First-principles data

Within r2SCAN+rVV10, the (100) surface of Ba2CaMoO6 in Fm-3m is found to have a surface formation energy of 1.2 J m-2.

A (310) slab of Ti4NbC4 in I4/m was studied in DFT-r2SCAN, where its surface formation energy equals 2.1 J m-2.

A (116) slab of NaTaN2 in I-42d was studied in DFT-r2SCAN (remark: may be polar), where its surface formation energy equals 2.0 J m-2.

A (111) slab of ScAgSn2 in P4/mmm was studied in DFT-r2SCAN, where its surface formation energy equals 0.6 J m-2.

Within DFT-r2SCAN, a (131) slab of HfZr5C5 in Cm is found to have a surface formation energy of 1.9 J m-2.

Within DFT-r2SCAN, a (221) slab of CaIn in Pm-3m (remark: perhaps lowered by a distortion) is found to have a surface formation energy of 0.8 J m-2.

Within DFT-r2SCAN, a (210) slab of HfTi2O6 in Pbcn is found to have a surface formation energy of 1.3 J m-2.

The (110) surface of AcGe2 in I41/amd was studied in DFT-r2SCAN, where its surface formation energy equals 0.7 J m-2.

A (015) slab of Sr2NiGa in Amm2 (no spin) was studied in DFT-r2SCAN, where its surface formation energy equals 0.6 J m-2.

Within DFT-r2SCAN, the (210) surface of spinel ZnIn2O4 in Fd-3m is found to have a surface formation energy of 1.3 J m-2.

Within DFT-r2SCAN, a (011) slab of Pr3Cu4Sn4 in Immm is found to have a surface formation energy of 0.9 J m-2.

Within DFT-r2SCAN, a (210) slab of B20 RuGe in P213 is found to have a surface formation energy of 1.8 J m-2.

A (101) slab of Zn(NH3)CO3 in Pna21 was studied in r2SCAN+rVV10, where its surface formation energy equals 0.6 J m-2.

Within r2SCAN+rVV10, a (010) slab of CuSn2As3 in Cc is found to have a surface formation energy of 0.8 J m-2.

A (11-2) slab of Ca4Ti4O11 in P1 was studied in DFT-r2SCAN, where its surface formation energy equals 1.2 J m-2.

A (010) slab of Ca5Ge3O11 in P-1 was studied in DFT-r2SCAN, where its surface formation energy equals 0.8 J m-2.